crystal, space group, case, functional, remark, result, experiment
AgAu5In2, I4/mmm, -, SOGGA, -, volume per atom 18 Å³/atom, -
Ni2PtCo, P4/mmm, -, PBEsol, -, lowest ω_opt(Γ) (< 0 if imaginary) 146.4 cm-1, -
SrRu2Ga3, P6/mmm, -, PET-MAD-S 1.6 (machine-learned potential), without LO-TO splitting, maximum zone-center phonon frequency (no LO-TO splitting) 251 cm-1, -
BiIn2SbTe6, Cm, -, LDA, -, "near-Fermi-level density of states (DOS, window half-width ≈ 0.2 eV) 0.131 states/eV per atom", -
gallium(III) telluride, Imm2, -, PBEsol, doubtful: two programs disagree under PBEsol, mean κ_lat (T = 300 K) 2.561 W m⁻¹ K⁻¹; lattice thermal conductivity (κ_xx + κ_yy + κ_zz)/3 at 300 K with one isotope per element 2.606 W m⁻¹ K⁻¹, "Ga2Te3 (sphalerite, F-43m): thermal conductivity 1.4 W/(m K) (approximate)"
V2CAsP, P2/m, -, BEEF-vdW, -, volume per atom 13 Å³/atom, -
Ge4Si3C, Pm, "biaxial ε_∥ = -2.4%, (100) plane", SG4, -, "near-Fermi-level density of states (DOS, window half-width ≈ 0.2 eV) 0.192 states/eV per atom; ΔE vs. the undeformed cell 11.85 meV atom⁻¹; direction-averaged in-plane stress σ_ip (positive for tension) -4.113 GPa", -
Cs2NaInBr4, P2/m, lattice fixed to that of Cs2NaInI4, r²SCANh, -, theoretical direct band gap 4.142 eV, -
CaBi2SO3, Cm, -, PBEsol, -, E_form -1.5 eV per atom, -
Y3ZnAl2, P4/mmm, on the lattice of Sc3ZnAl2, optPBE-vdW, -, "near-Fermi-level density of states (DOS, window half-width ≈ 0.2 eV) 0.468 states/eV per atom", -
Fr2In2I3Br, Pm, -, PBEsol, -, In–neighbour distance averaged over the 6 closest atoms 3.441 Å, -
TiPt5P, P4/mmm, lattice fixed to that of ScPt5P, PBEsol, -, "near-Fermi-level density of states (DOS, window half-width ≈ 0.2 eV) 0.609 states/eV per atom", -
SiAsN, P2_13, -, PET-OMAD-S (machine-learned potential), -, bulk modulus B_0 158 GPa, -
Cu2HgSiSe2Te2, C2, -, PET-MAD-S 1.6 (machine-learned potential), without LO-TO splitting, maximum zone-center phonon frequency (no LO-TO splitting) 376 cm-1, -
KInO2, P6_3/mmc, -, HSE06, doubtful, m_h* (harmonic average over directions) 1.637 mₑ, -
MgNbVO2F8, Cm, +3.6% uniaxial strain along [100], HSE06+D3(BJ), -, theoretical direct band gap 4.808 eV; ΔE vs. the undeformed cell 2.742 meV atom⁻¹; longitudinal stress in uniaxial tension (+) or compression (−) 1.640 GPa, -